{"compound": "RbCuScF6", "space_group": "P312", "system": "on the lattice of RbCuAlF6", "method": "PBEsol", "net spin moment [μB per atom]": 0.1}
{"compound": "hexagonal Cu3Ni", "space_group": "P63/mmc", "method": "LDA", "theoretical band gap [eV]": 0.0, "observed": "Cu0.75Ni0.25 (alloy, Fm-3m): band gap = 0 eV (metallic, no gap)"}
{"compound": "orthorhombic Ta6W5Mo", "space_group": "Immm", "method": "HSE06", "formation energy [eV/atom]": -0.1}
{"compound": "RuIrO4", "space_group": "Pmn21", "system": "-1.2% biaxial strain in the (001) plane", "method": "PBEsol+DMFT", "max. long-lived d moment (PM state) [μ_B]": 0.374, "largest instantaneous d-shell magnetic moment [μ_B]": 1.525, "effective mass enhancement": 1.220}
{"compound": "cubic Ta3Pd", "space_group": "Pm-3n", "method": "AM05", "mean atomic volume [A^3/atom]": 17}
{"compound": "trigonal Mn2FePt9", "space_group": "P-3m1", "method": "r2SCAN", "net spin moment [μB per atom]": 1.2}
{"compound": "tetragonal PI5", "space_group": "P4/nmm", "system": "at 4 GPa", "method": "HSE06+D3(BJ)", "theoretical band gap [eV]": 0.0}
{"compound": "orthorhombic Co3Zn2B2", "space_group": "Cmmm", "system": "ferromagnetic (001) planes stacked antiferromagnetically", "method": "PBEsol", "mass density [g cm⁻³]": 8.181, "average nearest-neighbor distance [Å]": 2.086}